In$_2$TeSeH$_2$ (#187) | PBEsol | lowest zone-centre optic mode frequency (negative when imaginary) 32.76 cm-1
CaCdZn$_2$S$_4$ (#38), +0.75% uniaxial strain parallel to [100] | PBEsol | lowest zone-centre optic mode frequency (negative when imaginary) 46.14 cm-1 | average high-frequency dielectric constant 5.671 | long-wavelength refractive index n$_∞$ averaged over polarisation directions 2.381